Q: What does r²SCAN give for a neutral P antisite on the As site (next to 1 Ga and 3 In) in AsGa₂In₂P₃ (Pm, monoclinic) (32-atom supercell, elemental reference states)?
A: The defect formation enthalpy ΔH_f is -0.10 eV.

Task: estimate the r2SCAN+SOC result for a neutral Cu-on-Pt antisite in Pt2Cu5Ge (Pbam) (32-atom cell, from the pure elements) (remark: doubtful: it includes the strain energy of another functional's geometry).
Answer: defect formation enthalpy ΔH_f 0.89 eV